amorphous oxide of In and Ga in the atomic ratio 1:5, O atom (bonded to 3 Ga; 3.44 Å from the defect) at an O vacancy (charge +2; the missing O was bonded to 2 In and 2 Ga; nearest metals Ga at 1.7 Å, Ga at 2.2 Å, In at 2.5 Å, In at 2.9 Å and Ga at 3.1 Å) | r²SCAN (remark: not checked against measurements; a learned potential made the glass; includes a lasting rearrangement of the glass; without the cell's charged background, about 0.2 eV higher per unit of positive charge; with the core hole its sign may differ) | initial-state O 1s core-level shift (CLS) from the mean O binding energy in the defect-free film: -0.01 eV | initial-state O 1s core-level shift (CLS) from the same atom's binding energy in the pristine structure: -0.45 eV
amorphous oxide of In and Ga in the atomic ratio 1:2, O atom (bonded to 3 Ga; 3.09 Å from the defect) at interstitial H (charge +1; as a hydroxyl; nearest metals Ga at 2.3 Å, Ga at 2.7 Å, In at 2.7 Å, Ga at 2.8 Å and Ga at 2.9 Å) | r²SCAN (remark: not checked against measurements; a learned potential made the glass; includes a lasting rearrangement of the glass; without the cell's charged background, about 0.2 eV higher per unit of positive charge; with the core hole its sign may differ) | initial-state O 1s core-level shift (CLS) from the mean O binding energy in the defect-free film: 0.08 eV | initial-state O 1s core-level shift (CLS) from the same atom's binding energy in the pristine structure: -0.29 eV
non-crystalline In–Ga–Zn oxide with [In]:[Ga]:[Zn] = 1:4:1, O atom (bonded to 1 In and 2 Ga; 2.46 Å from the defect) at an O vacancy holding one H (charge -1; as H on metal; the missing O was bonded to 1 In and 2 Ga; nearest metals In at 1.8 Å, Ga at 1.8 Å, Ga at 2.4 Å, Ga at 3.2 Å and Ga at 3.3 Å) | r²SCAN (remark: not checked against measurements; a learned potential made the glass; metals trap two of the electrons, and in HSE06 such forms are almost never as stable as charge +1; without the cell's charged background, about 0.2 eV higher per unit of positive charge; with the core hole its sign may differ) | initial-state O 1s core-level shift (CLS) from the mean O binding energy in the defect-free film: -1.05 eV | initial-state O 1s core-level shift (CLS) from the same atom's binding energy in the pristine structure: -0.23 eV
non-crystalline In–Ga–Zn oxide with [In]:[Ga]:[Zn] = 2:3:1, O atom (bonded to 2 In and 1 Ga; 2.44 Å from the defect) at an O vacancy holding one H (charge -1; as H on metal; the missing O was bonded to 2 In, 1 Ga and 1 Zn; nearest metals In at 1.7 Å, Zn at 2.2 Å, Ga at 2.3 Å, In at 3.1 Å and Ga at 3.4 Å) | r²SCAN (remark: not checked against measurements; a learned potential made the glass; it may ionize in a larger cell; metals trap two of the electrons, and in HSE06 such forms are almost never as stable as charge +1; without the cell's charged background, about 0.2 eV higher per unit of positive charge; with the core hole its sign may differ) | initial-state O 1s core-level shift (CLS) from the mean O binding energy in the defect-free film: -0.39 eV | initial-state O 1s core-level shift (CLS) from the same atom's binding energy in the pristine structure: -0.28 eV
amorphous oxide of Ga and Zn in the atomic ratio 2:1, O atom (bonded to 3 Ga; 2.61 Å from the defect) at interstitial H (charge -1; as a hydroxyl; nearest metals Ga at 2.4 Å, Zn at 2.7 Å, Ga at 2.7 Å, Ga at 3.0 Å and Zn at 3.1 Å) | r²SCAN (remark: not checked against measurements; a learned potential made the glass; metals trap two of the electrons; without the cell's charged background, about 0.2 eV higher per unit of positive charge; with the core hole its sign may differ) | initial-state O 1s core-level shift (CLS) from the mean O binding energy in the defect-free film: 0.52 eV | initial-state O 1s core-level shift (CLS) from the same atom's binding energy in the pristine structure: -0.06 eV
melt-quenched amorphous InGaZnO4 (quench rate 3 K/ps), O atom (bonded to 3 In and 1 Zn; 3.06 Å from the defect) at interstitial H (charge +1; as a hydroxyl; nearest metals Ga at 2.5 Å, In at 2.7 Å, Ga at 2.9 Å, In at 3.1 Å and Zn at 3.1 Å) | r²SCAN (remark: not checked against measurements; a learned potential made the glass; without the cell's charged background, about 0.2 eV higher per unit of positive charge; with the core hole its sign may differ) | initial-state O 1s core-level shift (CLS) from the mean O binding energy in the defect-free film: -0.07 eV | initial-state O 1s core-level shift (CLS) from the same atom's binding energy in the pristine structure: 0.04 eV
amorphous oxide of In and Zn in the atomic ratio 1:2, O atom (bonded to 4 Zn; 3.10 Å from the defect) at an O vacancy with one H 3.9 Å away (charge -1; as H on metal; the missing O was bonded to 1 In and 3 Zn; the metals nearest to the vacant site are In at 1.7 Å, Zn at 1.8 Å, In at 2.4 Å, In at 2.5 Å and Zn at 3.2 Å) | r²SCAN (remark: not checked against measurements; a learned potential made the glass; it may ionize in a larger cell; metals trap two of the electrons, and in HSE06 such forms are almost never as stable as charge +1; includes a lasting rearrangement of the glass; without the cell's charged background, about 0.2 eV higher per unit of positive charge; with the core hole its sign may differ) | initial-state O 1s core-level shift (CLS) from the mean O binding energy in the defect-free film: 0.12 eV | initial-state O 1s core-level shift (CLS) from the same atom's binding energy in the pristine structure: -0.18 eV
amorphous oxide of Ga and Zn in the atomic ratio 1:5, O atom (bonded to 1 Ga and 3 Zn; 2.81 Å from the defect) at an O vacancy with one H 2.1 Å away (charge -1; as H on metal; the missing O was bonded to 1 Ga and 2 Zn; the metals nearest to the vacant site are Ga at 1.4 Å, Zn at 1.7 Å, Zn at 1.7 Å, Zn at 2.9 Å and Ga at 3.2 Å) | r²SCAN (remark: not checked against measurements; a learned potential made the glass; metals trap two of the electrons, and in HSE06 such forms are almost never as stable as charge +1; without the cell's charged background, about 0.2 eV higher per unit of positive charge; with the core hole its sign may differ) | initial-state O 1s core-level shift (CLS) from the mean O binding energy in the defect-free film: 0.03 eV | initial-state O 1s core-level shift (CLS) from the same atom's binding energy in the pristine structure: -0.29 eV
amorphous oxide of Ga and Zn in the atomic ratio 1:1, O atom (bonded to 2 Ga and 2 Zn; to 1 Ga and 2 Zn without the defect; 2.82 Å from the defect) at interstitial H (charge -1; as H on metal; nearest metals Ga at 1.6 Å, Ga at 2.5 Å, Zn at 2.7 Å, Ga at 2.8 Å and Zn at 3.0 Å) | r²SCAN (remark: not checked against measurements; a learned potential made the glass; usually not the lowest form at this charge; includes a lasting rearrangement of the glass; without the cell's charged background, about 0.2 eV higher per unit of positive charge; with the core hole its sign may differ) | initial-state O 1s core-level shift (CLS) from the mean O binding energy in the defect-free film: -0.59 eV | initial-state O 1s core-level shift (CLS) from the same atom's binding energy in the pristine structure: -0.05 eV
amorphous oxide of Ga and Zn in the atomic ratio 5:1, O atom (bonded to 2 Ga and 1 Zn; 2.96 Å from the defect) at an O vacancy holding two H (charge +2; as one H on metal and a hydroxyl; the missing O was bonded to 3 Ga; nearest metals Ga at 1.6 Å, Ga at 2.6 Å, Ga at 3.0 Å, Ga at 3.3 Å and Ga at 3.3 Å) | r²SCAN (remark: not checked against measurements; a learned potential made the glass; without the cell's charged background, about 0.2 eV higher per unit of positive charge; with the core hole its sign may differ) | initial-state O 1s core-level shift (CLS) from the mean O binding energy in the defect-free film: 0.21 eV | initial-state O 1s core-level shift (CLS) from the same atom's binding energy in the pristine structure: -0.06 eV
amorphous oxide of In and Zn in the atomic ratio 1:5, O atom (bonded to 1 In and 3 Zn; 3.64 Å from the defect) at interstitial H (charge +1; as a hydroxyl; nearest metals Zn at 2.2 Å, Zn at 2.4 Å, Zn at 2.5 Å, Zn at 2.6 Å and Zn at 3.0 Å) | r²SCAN (remark: not checked against measurements; a learned potential made the glass; includes a lasting rearrangement of the glass; without the cell's charged background, about 0.2 eV higher per unit of positive charge; with the core hole its sign may differ) | initial-state O 1s core-level shift (CLS) from the mean O binding energy in the defect-free film: 0.10 eV | initial-state O 1s core-level shift (CLS) from the same atom's binding energy in the pristine structure: 0.01 eV
amorphous oxide of In and Zn in the atomic ratio 2:1, O atom (bonded to 2 In and 1 Zn; 3.48 Å from the defect) at an O vacancy (charge 0; the missing O was bonded to 3 In and 1 Zn; nearest metals In at 1.6 Å, In at 2.1 Å, In at 2.4 Å, Zn at 2.7 Å and In at 3.7 Å) | r²SCAN (remark: not checked against measurements; a learned potential made the glass; it may ionize in a larger cell; with the core hole its sign may differ) | initial-state O 1s core-level shift (CLS) from the mean O binding energy in the defect-free film: -0.37 eV | initial-state O 1s core-level shift (CLS) from the same atom's binding energy in the pristine structure: -0.08 eV
non-crystalline In–Ga–Zn oxide with [In]:[Ga]:[Zn] = 1:3:6, O atom (bonded to 1 In and 2 Ga; 3.93 Å from the defect) at interstitial H (charge +1; as a hydroxyl; nearest metals Zn at 2.2 Å, Zn at 2.4 Å, Ga at 2.4 Å, In at 2.7 Å and Zn at 2.8 Å) | r²SCAN (remark: not checked against measurements; a learned potential made the glass; without the cell's charged background, about 0.2 eV higher per unit of positive charge; with the core hole its sign may differ) | initial-state O 1s core-level shift (CLS) from the mean O binding energy in the defect-free film: -0.04 eV | initial-state O 1s core-level shift (CLS) from the same atom's binding energy in the pristine structure: 0.07 eV
non-crystalline In–Ga–Zn oxide with [In]:[Ga]:[Zn] = 2:1:3, O atom (neighbours Ga at 1.92 Å (which has 4 O), In at 2.19 Å (6 O), In at 2.21 Å (5 O), In at 2.43 Å (6 O); 2.69 Å from the defect) at an O vacancy (charge +2; the missing O was bonded to 3 In and 1 Zn; nearest metals In at 2.2 Å, Zn at 2.4 Å, In at 2.4 Å, In at 2.5 Å and Zn at 2.8 Å) | r²SCAN (remark: not checked against measurements; a learned potential made the glass; without the cell's charged background, about 0.2 eV higher per unit of positive charge; with the core hole its sign may differ) | initial-state O 1s core-level shift (CLS) from the mean O binding energy in the defect-free film: 0.83 eV | initial-state O 1s core-level shift (CLS) from the same atom's binding energy in the pristine structure: 0.78 eV
amorphous Ga2O3, O atom (bonded to 3 Ga; 3.66 Å from the defect) at an O vacancy (charge +2; the missing O was bonded to 3 Ga; nearest metals Ga at 1.9 Å, Ga at 2.2 Å, Ga at 2.9 Å, Ga at 3.0 Å and Ga at 3.2 Å) | r²SCAN (remark: not checked against measurements; a learned potential made the glass; includes a lasting rearrangement of the glass; without the cell's charged background, about 0.2 eV higher per unit of positive charge; with the core hole its sign may differ) | initial-state O 1s core-level shift (CLS) from the mean O binding energy in the defect-free film: 0.17 eV | initial-state O 1s core-level shift (CLS) from the same atom's binding energy in the pristine structure: 0.21 eV
non-crystalline In–Ga–Zn oxide with [In]:[Ga]:[Zn] = 1:1:4, O atom (bonded to 4 Zn; 3.08 Å from the defect) at interstitial H (charge -1; as H on metal; nearest metals Zn at 1.6 Å, Ga at 2.2 Å, Ga at 2.6 Å, Ga at 3.0 Å and Zn at 3.1 Å) | r²SCAN (remark: not checked against measurements; a learned potential made the glass; usually not the lowest form at this charge; includes a lasting rearrangement of the glass; without the cell's charged background, about 0.2 eV higher per unit of positive charge; with the core hole its sign may differ) | initial-state O 1s core-level shift (CLS) from the mean O binding energy in the defect-free film: -0.12 eV | initial-state O 1s core-level shift (CLS) from the same atom's binding energy in the pristine structure: -0.12 eV
amorphous Ga-Zn oxide (Ga:Zn = 1:2), O atom (neighbours Zn at 1.90 Å (which has 4 O), Zn at 1.96 Å (4 O), Zn at 2.01 Å (3 O), Zn at 2.06 Å (5 O); 3.57 Å from the defect) at an O vacancy holding one H (charge -1; as H on metal; the missing O was bonded to 1 Ga and 3 Zn; nearest metals Zn at 1.8 Å, Zn at 1.9 Å, Zn at 1.9 Å, Ga at 2.3 Å and Zn at 3.2 Å) | r²SCAN (remark: not checked against measurements; a learned potential made the glass; metals trap two of the electrons, and in HSE06 such forms are almost never as stable as charge +1; without the cell's charged background, about 0.2 eV higher per unit of positive charge; with the core hole its sign may differ) | initial-state O 1s core-level shift (CLS) from the mean O binding energy in the defect-free film: -0.54 eV | initial-state O 1s core-level shift (CLS) from the same atom's binding energy in the pristine structure: -0.54 eV
amorphous In-Ga-Zn oxide (In:Ga:Zn = 3:1:1), O atom (bonded to 1 In and 2 Ga; to 2 In and 2 Ga without the defect; 2.99 Å from the defect) at an O vacancy holding two H (charge 0; as two H on metals; the missing O was bonded to 2 In and 1 Ga; nearest metals In at 1.8 Å, Ga at 2.0 Å, In at 2.9 Å, Zn at 3.1 Å and In at 3.3 Å) | r²SCAN (remark: not checked against measurements; a learned potential made the glass; includes a lasting rearrangement of the glass; with the core hole its sign may differ) | initial-state O 1s core-level shift (CLS) from the mean O binding energy in the defect-free film: 0.69 eV | initial-state O 1s core-level shift (CLS) from the same atom's binding energy in the pristine structure: 0.08 eV
non-crystalline In–Ga–Zn oxide with [In]:[Ga]:[Zn] = 3:2:1, O atom (bonded to 3 In and 1 Zn; 3.59 Å from the defect) at an O vacancy holding one H (charge -1; as H on metal; the missing O was bonded to 1 In, 2 Ga and 1 Zn; nearest metals Ga at 1.8 Å, In at 1.9 Å, Ga at 2.3 Å, Zn at 2.3 Å and Ga at 3.5 Å) | r²SCAN (remark: not checked against measurements; a learned potential made the glass; metals trap two of the electrons, and in HSE06 such forms are almost never as stable as charge +1; without the cell's charged background, about 0.2 eV higher per unit of positive charge; with the core hole its sign may differ) | initial-state O 1s core-level shift (CLS) from the mean O binding energy in the defect-free film: 0.25 eV | initial-state O 1s core-level shift (CLS) from the same atom's binding energy in the pristine structure: 0.00 eV